Q: What does r²SCAN give for GePbSi3C4Sn [P1]?
A: The directionally averaged hole effective mass (harmonic mean) is 0.317 m0, the highest phonon frequency at q = 0 for the cell used in the calculation is 777.3 cm^-1 and the E_mix (ref. GeSi4C4Sn and GePb4C4Sn, both I-4) is 25.34 meV per atom.